First-principles data

Crystal  Symmetry  Method  Result  experimental value
K₄Fe₃F₁₂  C2/m  r²SCAN+U  average volume of potassium atoms by Bader partitioning 18.0 Å3; average volume of iron atoms by Bader partitioning 8.0 Å3; average volume of fluorine atoms by Bader partitioning 14.2 Å3  -
Ba6Y2Al4O15  P2/c  r²SCAN  2p-projected electron count per O site in the occupied bands 5.3; DOS-weighted average of E − E_VBM over occupied O 2p states -1.47 eV  -
YScAu4Ga2  R-3m  r²SCAN  Y 4d PDOS at EF (states/eV/Y atom) 0.74; Sc 3d PDOS at EF (states/eV/Sc atom) 0.70; Au 5d PDOS at EF (states/eV/Au atom) 0.098; Ga 4s PDOS at EF (states/eV/Ga atom) 0.050; Ga 4p PDOS at EF (states/eV/Ga atom) 0.47  -
10H-zinc sulfide  P6₃mc  r²SCAN  me* (∥ ab) 0.21 m_e; conduction-band effective mass along c 0.20 m_e  ZnS (wurtzite, P63mc): electron mass 0.28 m_e (in the basal plane), electron mass 0.28 m_e (along c)
M-gadolinium niobate  -  r²SCAN  5d-projected electron count per Gd site in the occupied bands 1.1; DOS-weighted average of E − E_VBM over occupied Gd 5d states -2.82 eV; 4f-projected electron count per Gd site in the occupied bands 7.1; DOS-weighted average of E − E_VBM over occupied Gd 4f states -2.05 eV; 4d-projected electron count per Nb site in the occupied bands 2.6; DOS-weighted average of E − E_VBM over occupied Nb 4d states -3.37 eV  -
La6TeO12  R-3  r²SCAN  compression modulus 129 GPa  -
Ca₄ZnAl  P4/mmm  r²SCAN  volume per atom 31 Å³ per atom  -
C6H18Cl2O6P2Pd  Cc  HSE06  theoretical bandgap energy 4.5 eV  -
BaSiTeO6  P-31c  r²SCAN  nearest-neighbour bond length d(Si–O) 1.81 angstrom; nearest-neighbour bond length d(Te–O) 1.93 angstrom; nearest-neighbour bond length d(Ba–O) 2.69 angstrom  -
Rb₃MnIn₃Br₈  R3̄m  HSE06  theoretical minimum direct energy gap 3.67 eV  -
LaNiCuZn₂  Imm2  r²SCAN  400–700 nm absorption cross section per volume of a sphere in water in the small-particle limit 19 μm²/μm³; 700–1350 nm absorption cross section per volume of a sphere in water in the small-particle limit 3.9 μm²/μm³  -
VN3S2Br2  P-1  r²SCAN+rVV10  average volume of vanadium atoms by Bader partitioning 8.3 Å3; average volume of nitrogen atoms by Bader partitioning 15.2 Å3; average volume of sulfur atoms by Bader partitioning 19.0 Å3; average volume of bromine atoms by Bader partitioning 34.2 Å3  -
Ca₈P₅Cl  I4̄  r²SCAN with spin–orbit coupling  SOC-corrected r2SCAN band gap 1.96 eV  -
La₃AgSnSe₇  P6₃  r²SCAN+rVV10  compression modulus 56 GPa  -
Fr₂CuAmCl₆  Fm3̄m  r²SCAN+rVV10  Cu-site μ_spin magnitude (incl. SOC) 0.18 μB; Am-site μ_spin magnitude (incl. SOC) 5.74 μB; total ms (with SOC) 5.84 μB per formula unit  -
YIrPtSi2  P4/nmm  r²SCAN  3p-projected electron count per Si site in the occupied bands 2.9; occupied Si 3p band centre relative to EF -4.51 eV  -
Co₂CuSi₂  P4/mbm  r²SCAN  real part of the dielectric function at 633 nm 5.9; imaginary part of the dielectric function at 633 nm 17  -
IrIn₈Bi₂  P1̄  r²SCAN  ΔHf -0.1 eV/atom  -
Sc₂AuAs  Cmcm  r²SCAN  average Bader charge of Sc 1.66 e; average Bader charge of Au -1.59 e; average Bader charge of As -1.74 e  -
Ca₄RhSn₈  Pmm2  r²SCAN  average volume of calcium atoms by Bader partitioning 15.0 Å3; average volume of rhodium atoms by Bader partitioning 24.4 Å3; average volume of tin atoms by Bader partitioning 32.8 Å3  -
LaFe₂Al₁₀  Cmcm  r²SCAN  theoretical bandgap energy 0.0 eV  -
ScPt₆Sb  P4/mmm  r²SCAN  unscreened Drude plasma frequency ħω_p 2.58 eV; minimum principal-axis bare plasma energy ħω_p,min 2.47 eV; lowest plasmon energy 12.96 eV; solar absorptance αs (opaque) 43 %; visible transmittance T_vis at a film thickness of 10 nm 13 %; spectral extent of optical hyperbolicity 0.00 eV  -
Ca3Ga2Ge2  Immm  r²SCAN  plasma frequency 2.73 eV; rms electron group velocity at EF 5.42 ×10⁵ m/s; ρ0 × λ 36.9 ×10⁻¹⁶ Ω m²; minimum unscreened plasma frequency 1.25 eV; largest principal value of ωp 3.28 eV; resistivity–mean free path product along the best axis 22.8 ×10⁻¹⁶ Ω m²  -
Ti₃Rh₁₂Sn  P4/mmm  r²SCAN  volume per atom 14 Å³ per atom  -
TlScP2Se7  C2  r²SCAN+rVV10  conduction-band effective mass 0.54 m_e  -
MgPd₃Au₂  Cmmm  r²SCAN  400–700 nm absorption cross section per volume of a sphere in water in the small-particle limit 19 μm²/μm³; 700–1350 nm absorption cross section per volume of a sphere in water in the small-particle limit 5.5 μm²/μm³  -
Hf₃CoB₇  Cmcm  r²SCAN  average volume of hafnium atoms by Bader partitioning 11.9 Å3; average volume of cobalt atoms by Bader partitioning 9.2 Å3; average volume of boron atoms by Bader partitioning 8.7 Å3  -
MgCdCl4  C2/m  r²SCAN+rVV10  ΔHf -1.8 eV/atom  -
Sr₂MgIn₃  Fmmm  r²SCAN  nearest-neighbour bond length d(Mg–In) 2.90 angstrom; shortest In–In bond length 2.93 angstrom; nearest-neighbour bond length d(Sr–In) 3.56 angstrom  -
Ni5AlTe2  I4/mmm  r²SCAN+rVV10  400–700 nm absorption cross section per volume of a sphere in water in the small-particle limit 21 μm²/μm³; 700–1350 nm absorption cross section per volume of a sphere in water in the small-particle limit 3.7 μm²/μm³  -
Ac₃Bi₂Te  Immm  r²SCAN+rVV10  CIE 1976 lightness 64; CIE a* 1; CIE b* -3; CIELAB chroma C* 3  -
FrSb2  C2/m  r²SCAN+rVV10 shifted to the HSE06 gap  n(0) 2.93; optical dielectric constant 8.61; RI at 589 nm 3.87; long-wavelength refractive-index anisotropy 0.554; 589 nm birefringence 1.602; lowest photon energy with direct absorption coefficient α_dir ≥ 1 μm⁻¹ 1.40 eV  -